r2SCAN+rVV10 gives Si adsorbed on free-standing monolayer 1T-SnS2 (remark: depends on the cell's size; the same atoms are lower as another defect; not checked against measurements) a formation energy when neutral (from diamond-structure Si) of 1.88 eV.

RPBE on r2SCAN geometries predicts that a Zn interstitial in Ta2AlC (tantalum aluminum carbide) [P63/mmc] (remark: not checked against measurements) has a dissolution energy of Zn, referenced to bulk Zn of 1.59 eV.

HSE06 on r2SCAN+rVV10 geometries predicts that polar orthorhombic (Pca21) Hf0.25Zr0.75O2 with Al on 6.25% of the cation sites and compensating vacancies on 1.56% of the O sites (zero stress, single Zr23Hf7Al2O63 SQS, homogeneous polarization switching via the tetragonal phase) (remark: not checked against measurements) has an energy barrier to polarisation reversal, ΔE_b of 35.0 meV per formula unit.

DFT-HSE06 gives the O–Te complex (O_{P}–Te_{P}) in GaP (gallium phosphide) (charge +1, spin 1/2, about C1 symmetry, nucleus: Te with 4 Ga at 2.63 to 2.67 Å, part of the defect, 4.43 Å from the atom with the most spin) (remark: this charge is never the stable one) a net unpaired spin inside the atomic Voronoi polyhedron of 0.010 electrons, a p-projected spin magnetization within the atom's PAW sphere of 0.004 electrons and an integrated d spin density inside the atomic PAW sphere of 0.002 electrons.

transition-state theory on r2SCAN+rVV10 predicts that the reaction (O)2ZrCl2* + H2O → (O)2ZrCl(OH)* + HCl (co-reactant's ligand exchange; following O-H* + ZrCl4 → O-ZrCl3* + HCl and then O-H* + O-ZrCl3* → (O)2ZrCl2* + HCl; the grafted Zr is bonded to two O and one OH of the surface) on a-SiO2 surface with an areal OH density of 4.1 × 10¹⁴ cm⁻² (simulation cell of area 1.45 nm²) (remark: this method missed its lab check on barriers; one patch of a glass that a learned potential made; the products lie above the transition state) has a lg(r/s⁻¹) per vacant site for reaction from the gas phase at 300 °C and 1 Torr of 4.0, a lg(r/s⁻¹) per vacant site for reaction from the gas phase at 400 °C and 1 Torr of 3.7, a log10 of the first-order rate constant in s⁻¹ for barrier crossing from the adsorbed state at 100 °C of 1.6, a log10 of the first-order rate constant in s⁻¹ for barrier crossing from the adsorbed state at 200 °C of 3.7, a log10 of the first-order rate constant in s⁻¹ for barrier crossing from the adsorbed state at 300 °C of 5.1 and a log10 of the first-order rate constant in s⁻¹ for barrier crossing from the adsorbed state at 400 °C of 6.1.

rev-vdW-DF2 gives SiHCl3 adsorbed on Si-terminated CoSi2(111) precovered with 3.4 (EtCp) per nm² (A = 1.49 nm²) (remark: this method missed its lab check on clean surfaces; the layer has a lower arrangement that the search missed) an adsorption energy, with more negative values meaning stronger binding of -0.42 eV.

r2SCAN on r2SCAN+rVV10 geometries gives the reaction Si-O + H2S → Si-SH + H-O of one molecule with one Si-O bond in P-doped amorphous SiO2 (PSG) with eight Si atoms for every P atom (simulation cell Si32P4O74) (scission of a representative 1.62 Å bond, with 4 O around the attacked silicon and 2 Si subtending 148° at the leaving oxygen) (remark: not checked against measurements; the glass is a bond-switching model) an energy of the unreacted molecule adjacent to the bond vs. the isolated molecule and guest-free glass of 1.12 eV.

DFT-r2SCAN gives the B–vacancy complex (B_{Be}–V_{Be}) in bromellite (BeO) (lowest-energy structure taken separately for each charge) (remark: not checked against measurements) a defect relaxation volume for q = 0 of -0.7 Å3, a formation energy sensitivity to equibiaxial tensile strain in the (001) plane for the defect with charge 0, ∂E_form/∂ε of -12 meV/%, a strain sensitivity of the defect formation energy under [100] uniaxial tensile stress, signed minimum over orientations (q = 0) of -9 meV/% and a highest slope of formation energy vs. tensile strain among defect orientations, uniaxial stress along [100], charge 0 of -2 meV/%.

r2SCAN on r2SCAN+rVV10 geometries gives a surface O atom (bonded to H and 2 Al, and to Al of the adsorbate; 0.1 Å above the adsorbate-free surface's top heavy atom) beside the adsorbed product of the step O-H* + O-AlMe2* → (O)2AlMe* + CH4 (earlier: AlMe3 monomer binds at O-H and loses Me as CH4) on hydroxylated (0001) surface of α-Al2O3 with a bridging OH density of 15.3 nm⁻² (adsorbed at a surface density of 0.73 × 10¹⁴ per cm²) (remark: the product may have lower forms) a Bader charge on O in the ground state of -1.51 e and a Bader atomic charge q(O) in the core-hole final state, hole charge counted of -0.94 e.

r2SCAN molecular dynamics gives one impact of a neutral 25 eV Ar atom on clean MgO(100) (incident along the normal, aimed at a point 0.1 Å from the middle of the widest gap between the top atoms, on a line that passes 1.40 Å from O at the top and 1.45 Å from Mg at the top, slab at 0 K, at the moment of the greatest force on the projectile) (remark: one trajectory, not a mean) a force F exerted on the projectile of 22.7 eV/Å, a distance between the projectile and the nearest Mg atom of 1.82 Å and a depth z of the projectile (z = 0 at the topmost host atom, z > 0 below) of -0.93 Å.

r2SCAN+rVV10 gives Ca and Ti co-doped wurtzite Al0.67Sc0.33N (8.33% and 8.33% of cation sites, respectively) (fully relaxed, single Al24Sc16Ti4Ca4N48 SQS) a cell volume normalised by the number of cation sites of 24.24 Å3, a c/a ratio of 1.482 and an average internal parameter u of 0.4049.

DFT-r2SCAN predicts that a Ga atom (bonded to 4 O; 3.86 Å from the defect) at interstitial H (charge -1; as a hydroxyl; nearest metals Zn at 2.4 Å, Zn at 2.5 Å, Ga at 2.6 Å, Ga at 2.8 Å and Zn at 3.0 Å) in amorphous Ga-Zn mixed oxide with a molar Ga-to-Zn ratio of 1:1 (remark: not checked against measurements; a learned potential made the glass; metals trap two of the electrons; includes a lasting rearrangement of the glass; without the cell's charged background, about 0.2 eV higher per unit of positive charge; with the core hole its sign may differ) has an initial-state contribution to the Ga 1s binding energy shift from the average over Ga atoms in the defect-free film of -0.03 eV and an initial-state Ga 1s core-level binding energy shift relative to the same atom in the defect-free structure of -0.26 eV.